When Ir$_{6}$Sc$_{17}$CuO$_{36}$ (space group No. 1) is calculated with DFT (r2SCAN), the energy of formation is -2.90 eV/atom.

We ran DFT (r2SCAN) on BaSiN2 (space group Cmce) and found that its energy of formation is -1.37 eV/atom.